Calculations on a recoiling N atom in BN (F-43m) (bonded to 4 B, 184-atom cell at 0 K, kicked along [-0.08 -1 -0.75], 33° from pointing at a bonded neighbour, on a line that passes 0.4 Å from the N atom 2.5 Å ahead, one trajectory after a recoil of 32.6 eV) with r²SCAN molecular dynamics yield a distance of the struck atom from its site (at 27.34 fs) of 2.48 Å, a distance of the struck atom from its site (at 39.51 fs) of 2.68 Å, a distance of the struck atom from its site (at 57.96 fs) of 2.24 Å, a distance of the struck atom from its site (at 88.26 fs) of 1.96 Å and a distance of the struck atom from its site (at 130.58 fs) of 2.32 Å.
With hybrid DFT (HSE06), we obtain for Sr on Al's site in wurtzite AlN (P63mc) (charge +2, spin 3/2, about Cs symmetry, nucleus: N with 3 Al at 1.90 to 1.94 Å and 1 Sr at 2.30 Å, with the most spin, mean of 3 alike) (remark: the ground state is unsure) a net p spin on the atom (in its PAW sphere) of 0.493 electrons.
With HSE06-D3(BJ) on r²SCAN+rVV10 geometries, we obtain for a bilayer of GaSe-type GaInS2 (S-In-Ga-S from the bottom) on HfSe2 in AbC BccB stacking (stacking listed bottom to top, anions in uppercase, layers strained to a common in-plane lattice constant) (remark: not checked against measurements; sensitive to the layer spacing, which this method didn't relax) an energy relative to AbC AbbA stacking of 20.62 meV per unit cell.
With hybrid DFT (HSE06), we obtain for the C interstitial near the Al2O3/4H-SiC(0001) interface (0.5 Å from interface 2 on the amorphous Al2O3 side, C face (000-1) of 4H-SiC, q = +2: 1 C + 3 Si bonds, q = -4: 2 Al + 1 C + 1 Si bonds) (remark: one site in one model; its depth differs with its charge) a net spin moment (charge state +1) of 1 μB, a length of the C atom's shortest bond, to C (charge state +1) of 1.361 Å, an intrinsic atomic orbital (IAO) charge of the C atom (charge state +1) of -0.73 e and a largest Hirshfeld spin of one atom, on C (charge state +1) of 0.40 μB.